Computed values

[r²SCAN+rVV10] indium hafnium sulfide InHfS2 in P3m1: formation energy = -1.30 eV per atom
[r2SCAN meta-GGA] YAu2Zn3 in P6/mmm: formation energy = -0.54 eV per atom
[r²SCAN+rVV10] thallium mercury beryllium chloride Tl2HgBe2Cl6 in P-1: formation energy = -1.34 eV per atom
[r²SCAN+rVV10] AgHgBr2Cl in P21/m: formation energy = -0.54 eV per atom
[r²SCAN+rVV10] C16H6S6 in C2/c: formation energy = 0.16 eV per atom
[r2SCAN meta-GGA] copper indium iridium oxide Cu2InIrO6 in C2/c: formation energy = -0.95 eV per atom
[r²SCAN+rVV10] C18H16Ge in C2/c: formation energy = 0.10 eV per atom
[r2SCAN meta-GGA] thorium silicide Th3Si2 in P4/mbm: formation energy = -0.68 eV per atom; vs lab value: formation enthalpy -284.9 kJ/mol (tetragonal, 298 K)
[r²SCAN+rVV10] Rb3NaAu2As2 in Pm: formation energy = -0.54 eV per atom
[r²SCAN+rVV10] cesium plutonium chloride Cs2PuCl4 in I4/mmm: formation energy = -2.30 eV per atom
[r2SCAN meta-GGA] magnesium palladium silicide Mg5Pd6Si in Cmmm: formation energy = -0.70 eV per atom
[r2SCAN meta-GGA] MgHfIrAl intermetallic in F-43m: formation energy = -0.71 eV per atom